DFT results

rev-vdW-DF2 gives H in place of one Al atom in the top plane of the Al(111) surface (H sits at the side of the vacancy, whose formation is included) a height of H above the clean surface's top atoms of 0.89 Å, a displacement of H from the lattice site of 2.10 Å, a distance from H to the nearest Al of 1.77 Å, a Bader charge of H of -0.81 e and a largest displacement of a host atom of 0.17 Å.